Simulation summary

Be3Al4O9 [#2]
functional: r2SCAN
volumetric mass density: 3.54 g/cm3
decomposition energy ΔEd (compound minus competing phases): 149 meV per atom
cohesive energy of the solid: 6.26 eV per atom

Cu2MgTiTe4 [#111]
functional: r2SCAN+rVV10
volumetric mass density: 5.16 g/cm3
cohesive energy of the solid: 3.70 eV per atom